When the reaction O(surface) + H2S(g) → S(surface) + H2O(g) on initially bare monoclinic ZrO2(-111), after replacing 10.5 O per nm² by S (1.33 nm² cell) is calculated with HSE06//r²SCAN+rVV10 (remark: not checked against measurements; a rebuilt layer, which a real surface needn't reach), the average reaction energy from zero to this coverage is 0.43 eV and the mean reaction energy between 6.8 nm⁻² and this coverage is 0.81 eV. We ran DD-PBE0 on HSE06 geometries on the vacancy-Ge pair ($\mathrm{V_{N}}$–$\mathrm{Ge_{Si}}$) in beta-Si$_3$N$_4$ (charge -2, spin 1/2, on the N site with 3 Si at a mean 1.74 Å, about Cs symmetry, nucleus: Si with 3 N at 1.75 to 1.80 Å and 1 Ge at 2.43 Å, 2.43 Å from the atom with the most spin, mean of 2 alike) (remark: the isotropic part lacks core polarization) and found that its isotropic hyperfine constant a(²⁹Si) is -154 MHz and its ²⁹Si anisotropic hyperfine parameter b (with A∥ = a + 2b) is -10.3 MHz. We ran r²SCAN on a Ga atom (bonded to 5 O; 3.55 Å from the defect) at interstitial H (charge -1; as H on metal; nearest metals Ga at 1.6 Å, Ga at 1.7 Å, Ga at 2.9 Å, Ga at 3.1 Å and Ga at 3.2 Å) in amorphous 1:4:1 indium-gallium-zinc oxide (remark: such values missed their lab check; a learned potential made the glass; usually not the lowest form at this charge; the sign means little, as η is near 1) and found that its nuclear quadrupole coupling constant C_Q of ⁷¹Ga is -8.5 MHz and its EFG asymmetry parameter η is 0.91. When tetragonal (P42/nmc) ZrO2 with Ce on 12.5% of the cation sites (clamped to the polar phase's (111) plane at +2% biaxial strain, in its own lowest orientation, one quasi-random Zr28Ce4O64 cell) is calculated with r²SCAN (remark: the same calculation in r2SCAN+rVV10 missed its lab check; the tetragonal cell is distorted, and is tetragonal only on average), the mean strain-clamped static permittivity, electronic plus ionic is 55.6, the static ε$_{zz}$ at fixed strain, z along the film normal and the fourfold axis at about 55° to z is 32.9, the lowest principal static κ at fixed strain is 20.5, the intermediate principal value of the clamped static dielectric tensor is 38.5 and the maximum principal value of the clamped static dielectric tensor (constant strain) is 107.9.